DFT results

Calculations on the reaction Si-CH3 + HF → Si-F + CH4 of one molecule with one Si-CH3 bond in a-SiCN:H with 39 at.% H (modeled as Si36N22C28H54) (for one representative 1.87 Å Si–C bond, attacked Si coordinated by 2 N and 2 C, leaving C by 3 H and 1 Si, at 107°, 111° and 115° to the breaking bond) with rev-vdW-DF2 on r2SCAN+rVV10 geometries (remark: barely checked against measurements; the glass is a bond-switching model; probably about 0.2 eV too low, to judge by coupled cluster on molecules) yield a barrier height ΔE‡ relative to the infinitely separated molecule and glass of 1.53 eV and a barrier height from the molecule's lowest-energy configuration adjacent to the bond of 1.17 eV.
Calculations on a Zn atom (bonded to 4 O; 3.68 Å from the defect) at an O vacancy (charge 0; the missing O was bonded to 2 In and 1 Ga; nearest metals Ga at 1.5 Å, In at 1.8 Å, Zn at 3.2 Å, In at 3.3 Å and Zn at 3.4 Å) in a-In–Ga–Zn–O with cation ratio In:Ga:Zn = 5:1:6 with HSE06 on r2SCAN geometries (remark: such values missed their lab check; a learned potential made the glass; includes a lasting rearrangement of the glass) yield a ⁶⁷Zn NQCC (C_Q) of 12.6 MHz.
Calculations on the gas-phase dissociative electron attachment e⁻ + WF5(NH2) → WF5 + NH2⁻ with r2SCAN-D4//ωB97X-D3(BJ) (remark: not checked against measurements) yield a thermochemical threshold Eth(0 K) of 3.01 eV.
With r2SCAN+rVV10, we obtain for Si(100)-(2×1):H,OH (one OH and one H per dimer, every OH on the same side of the row) after substituting Cl for 2.5 OH per nm² (A = 1.18 nm² per surface cell) (remark: this method missed its lab check on level shifts) a ΔE_vac vs. the unmodified surface (referenced to the potential deep in the slab) of 0.76 eV.
Calculations on a ferroelectric Pca2_1 HfO2(001) film sandwiched between V-terminated VN(111) electrodes under short-circuit conditions (8 cation layers thick, rock-salt VN strained to match the film, abrupt interfaces, single domain, polarization referenced to cubic fluorite, layers numbered from the interface the polarization points away from) with r2SCAN+rVV10 (remark: not checked against measurements) yield a layer-averaged cation Bader charge (cation layer 7) of 2.65 e and a layer-averaged cation Bader charge (cation layer 8) of 2.15 e.
Calculations on Mg at the (10-11)[1-210] symmetric tilt grain boundary in hcp Ru (substituting for Ru 2.3 Å from the boundary plane, one solute atom per 0.66 nm²) with r²SCAN (remark: this method missed its lab check) yield a solute segregation energy, referenced to a substitutional site in bulk Ru (negative values favour segregation) of -0.28 eV.
With PBE0-D3(BJ)//ωB97X-D3(BJ), we obtain for gaseous thiophene a vertical ionization energy of 8.93 eV and an adiabatic ionization energy of 8.68 eV.
With GGA-PBEsol, we obtain for hexagonal AlN (P63mc, No. 186) (wurtzite-type, uniaxial tensile stress ∥ [2-1-10] added to a fixed isotropic tension of 2 GPa, cell otherwise relaxed, stress and strain taken from the prestressed state) a true tensile stress at 15% strain of 31.6 GPa, a true tensile stress at 16.4% strain of 32.3 GPa and a true tensile stress at 17.5% strain of 31.9 GPa.
With a collision-limit estimate on PBE0-D3(BJ), we obtain for the gas-phase reaction ZnEt2 → ZnEt + Et (remark: not checked against measurements) a log10 of an upper bound on the high-pressure rate constant in s⁻¹ at 200 °C of -9.3, a log10 of an upper bound on the high-pressure rate constant in s⁻¹ at 300 °C of -4.3 and a log10 of an upper bound on the high-pressure rate constant in s⁻¹ at 400 °C of -0.8.
With GGA-PBEsol, we obtain for 6.25% Si-substituted polar orthorhombic HfO2 (Pca21) with layer-by-layer dopant filling of adjacent cation planes normal to b (uniform switching with interconversion of polar and spacer layers, Hf30Si2O64 supercell, no external stress) (remark: not checked against measurements) a polarisation switching barrier of 9.4 meV per formula unit, a relative energy of the reversed state (initial state = 0, dopants not redistributed) of -17.5 meV per formula unit and a half the switched polarization along c of 38.2 μC cm⁻².
Calculations on interstitial N in Cu (Fm-3m) (most stable site, N next to 6 Cu) with r²SCAN (remark: rough, from a coarse k-mesh) yield a V_rel of 9.6 Å3.
Calculations on the reaction Ti(NH3)F3* → Ti(NH2)(HF)F2* on N/Ti-terminated TiN(100) with harmonic transition-state theory on optB88-vdW//rev-vdW-DF2 (remark: the same calculation in rev-vdW-DF2 missed its lab check on barriers; no saddle, and the path may rise further) yield a lg(k_fwd/s⁻¹) at 200 °C of -3.1, a lg(k_fwd/s⁻¹) at 300 °C of -0.3, a lg(k_fwd/s⁻¹) at 400 °C of 1.6 and a log10(k_−1/s⁻¹), reverse step, T = 300 °C of 11.6.